Calculated properties

crystal  symmetry  case  measured  theory  remark  result
ScSbO3  R-3, No. 148  -  -  MACE-MPA-0 (machine-learned potential)  doubtful: it relaxed to a cell whose proportions differ from the given one's by over 8%  incompressibility 55 GPa
InGaAlP3  Cm, No. 8  uniaxial strain ε = -0.5% along [010]  -  GFN1-xTB (tight binding)  -  volume 23.0 Å³ per atom
TaSiC2  P63mc  -  -  MACE-MPA-0 (machine-learned potential)  without LO-TO splitting  maximum zone-center phonon frequency (no LO-TO splitting) 621 cm⁻¹
BiAl3O6  Cm, No. 8  -  -  GGA-PBEsol  -  calculated density 5.598 g/cm³; average nearest-neighbor distance ⟨dNN⟩ 1.873 Å; a-axis lattice constant 11.69 Å; unit-cell parameter b 2.936 Å; lattice constant c 6.960 Å; β (conventional cell) 106.5 degrees
B20 cobalt monosilicide  -  -4.5% uniaxial deformation along [110], cell otherwise fixed  -  GGA-PBEsol  -  strain energy per atom 31.20 meV/atom
diarsenic triselenide (As2Se3)  -  two-dimensional (2D) nanosheet, +2.4% in-plane uniaxial strain perpendicular to the shortest lattice vector  -  GGA-PBEsol  -  ionisation energy 5.22 eV
Cu  Fm-3m  -  C44 = 75.3 GPa (cubic, single crystal, 298 K, adiabatic), Poisson's ratio = 0.35 (fcc), longitudinal speed of sound = 4660 m/s (sheet, grade M-1, acoustic wave velocities), transverse speed of sound = 2.27 km/s (298 K), Debye temperature = 345 K (approximate)  DFT-LDA  -  C44 100.3 GPa; isotropic Poisson ratio (VRH) 0.348; longitudinal sound velocity vl (polycrystalline) 5.335 km s⁻¹; S-wave velocity of the polycrystalline material 2.576 km s⁻¹; Debye characteristic temperature from elastic data 389.1 K
BaCuF4  Cmc2_1, No. 36  uniaxial strain ε = -2% along [001]  -  DFT-LDA  doubtful  mean density of states in a window of roughly ±0.4 eV centred on EF 0.299 states/eV per atom; strain energy per atom 1.403 meV/atom; σ_uniaxial (tensile > 0) -1.919 GPa
In4Se3S  Pm-3m, No. 221  uniaxial strain ε = +3% along [111]  -  GGA-PBEsol  doubtful  strain energy per atom 1.803 meV/atom
ZnBeSeTe  P3m1, No. 156  -  -  WC  -  conduction-band effective mass 0.14 mₑ
HfTaNi2  P4/mmm, No. 123  -  -  PBEsol+SOC  -  Fermi-level density of states 0.962 states/eV per atom; mean Fermi velocity ⟨vF⟩ 3.422 10⁵ m/s
pyrochlore iridate Nd2Ir2O7  -  -  -  GGA-PBE  -  magnetic moment per atom 0.55 Bohr magnetons per atom